First-principles data

Q: What does r2SCAN+rVV10 give for a single Ir adatom at a B-type step on Ir(111) with Sn in every other edge site (remark: this method missed its lab check on barriers; the search for paths was incomplete; the adatom is metastable, as it's lower once it enters or rearranges the surface; a saddle lies slightly off the traced path; the added element's arrangement is assumed)?
A: The step-edge exchange barrier for downward transport, referenced to the adatom at the upper edge is 0.353 eV and the step-edge (Ehrlich–Schwoebel) barrier for interlayer exchange, descent saddle minus terrace saddle is 0.053 eV.